the gas-phase protolysis Ir(OH)3F3 + H2O → Ir(OH)4F2 + HF
functional: PW6B95-D3(BJ)//ωB97X-D3(BJ)
remark: the same calculation in ωB97M-V missed its lab check on activation energies; strong spin-orbit coupling is left out
activation enthalpy at 298 K (from separated reactants, quartet path): 140.7 kJ/mol

gas-phase protolysis Ni(dmap)2 + CH3OH → Ni(CH3O)(dmap) + Hdmap, Hdmap: 1-dimethylamino-2-propanol, dmap: 1-dimethylamino-2-propoxide
functional: r²SCAN-D4//ωB97X-D3(BJ) (ωB97X-V for some structures)
remark: the same calculation in ωB97M-V missed its lab check on activation energies; the saddle lies below the separated products; spin-contaminated
activation enthalpy at 298 K (from separated reactants, singlet path): 17.2 kJ/mol

the gas-phase oxidative addition Ir(CH2CHCH2)(CO)2 + HI → IrH(CH2CHCH2)I(CO)2
functional: PBE0-D3(BJ)//ωB97X-D3(BJ)
remark: the same calculation in ωB97M-V missed its lab check on activation energies
activation enthalpy at 298 K (from separated reactants, singlet path): -30.0 kJ/mol

protonolysis channel of the gas-phase Al(CH3)2Cl + (CH3)3CNH2 reaction leading to Al((CH3)3CNH)(CH3)Cl + CH4
functional: ωB97M-V//ωB97X-D3(BJ)
remark: this method missed its lab check on activation energies
activation enthalpy at 298 K (from separated reactants, singlet path): 12.2 kJ/mol

gas-phase abstraction Co(EtCp)2 + CH3 → Co(cyclo[C(CH2CH2)CHCHCHCH])(EtCp) + CH4
functional: PBE0-D3(BJ)//ωB97X-D3(BJ)
remark: the same calculation in ωB97M-V missed its lab check on activation energies
activation enthalpy at 298 K (from separated reactants, triplet path): 37.5 kJ/mol

gas-phase Ta(N(CH3)2)5 + N2H4 → Ta(N(CH3)2)4(NH2NH) + HN(CH3)2
functional: r²SCAN-D4//ωB97X-D3(BJ)
remark: the same calculation in ωB97M-V missed its lab check on activation energies
activation enthalpy at 298 K (from separated reactants, singlet path): 10.9 kJ/mol

gas-phase conversion of SiH2I2 to SiHBrI2 via protonolysis by HBr with release of H2
functional: PBE0-D3(BJ)//ωB97X-D3(BJ)
remark: the same calculation in ωB97M-V missed its lab check on activation energies
activation enthalpy at 298 K (from separated reactants, singlet path): 131.7 kJ/mol

metathesis reaction SiHCl3 + BBr3 → SiHBrCl2 + BBr2Cl in the gas phase
functional: CCSD(T)//ωB97X-D3(BJ)
remark: not checked against measurements; its basis overbinds saddles with such heavy atoms, so the barrier is probably too low
activation enthalpy at 298 K (from separated reactants, singlet path): 124.1 kJ/mol

gas-phase protolysis Co(EtCp)2 + CH3OH → Co(CH3O)(EtCp) + EtCpH, EtCpH: 1-ethylcyclopentadiene
functional: PBE0-D3(BJ)//ωB97X-D3(BJ)
remark: the same calculation in ωB97M-V missed its lab check on activation energies; the saddle lies below the separated products; part of the path wasn't followed, so the barrier may be higher
activation enthalpy at 298 K (from separated reactants, doublet path): 84.6 kJ/mol

the gas-phase ligand exchange SiH3N(CH3)2 + SiCl(CH3)3 → SiH2ClN(CH3)2 + SiH(CH3)3
functional: PBE0-D3(BJ)//ωB97X-D3(BJ)
remark: not checked against measurements
activation enthalpy at 298 K (from separated reactants, singlet path): 146.2 kJ/mol

gas-phase abstraction Al(N(CH3)2)3 + H → Al(CH3NCH2)(N(CH3)2)2 + H2
functional: r²SCAN-D4//ωB97X-D3(BJ)
remark: the same calculation in ωB97M-V missed its lab check on activation energies
activation enthalpy at 298 K (from separated reactants, doublet path): -20.2 kJ/mol

gas-phase ligand exchange Rh(Me-amd)(CO)2 + SiH2Cl2 → RhCl(CO)2 + SiH2ClN(C(CH3)(NCH3))(CH3), Me-amd: N,N'-dimethylacetamidinate
functional: r²SCAN-D4//ωB97X-D3(BJ)
remark: not checked against measurements; the saddle lies below the separated products; a lower saddle may exist
activation enthalpy at 298 K (from separated reactants, singlet path): 31.8 kJ/mol

the gas-phase protolysis TaHF4 + H2 → TaH2F3 + HF
functional: CCSD(T)//ωB97X-D3(BJ)
remark: the same calculation in ωB97M-V missed its lab check on activation energies; the saddle lies below the separated products; its basis overbinds saddles with such heavy atoms, so the barrier is probably too low
activation enthalpy at 298 K (from separated reactants, singlet path): 159.0 kJ/mol

the gas-phase oxidative addition Co(CH2CHCH2)(CO)2 + CH4 → CoH(CH2CHCH2)(CH3)(CO)2
functional: CCSD(T)//ωB97X-D3(BJ)
remark: the same calculation in ωB97M-V missed its lab check on activation energies; a large T1 diagnostic; its basis overbinds saddles with such heavy atoms, so the barrier is probably too low
activation enthalpy at 298 K (from separated reactants, singlet path): 102.6 kJ/mol

the gas-phase oxidative addition IrCl(CO)2 + CH4 → IrH(CH3)Cl(CO)2
functional: CCSD(T)//ωB97X-D3(BJ)
remark: the same calculation in ωB97M-V missed its lab check on activation energies; its basis overbinds saddles with such heavy atoms, so the barrier is probably too low
activation enthalpy at 298 K (from separated reactants, singlet path): 35.1 kJ/mol

gas-phase conversion of GeH4 to GeH3NHC(CH3)3 via protonolysis by (CH3)3CNH2 with release of H2
functional: PW6B95-D3(BJ)//ωB97X-D3(BJ)
remark: the same calculation in ωB97M-V missed its lab check on activation energies
activation enthalpy at 298 K (from separated reactants, singlet path): 192.9 kJ/mol